- La2SiCl2 in R-3m, rhombohedral: DFT (r2SCAN) high-frequency dielectric constant ε∞ 10.94
- Lu2Se2ClF in P21/m, monoclinic: r²SCAN+D4 net spin moment 0.00 μ_B/atom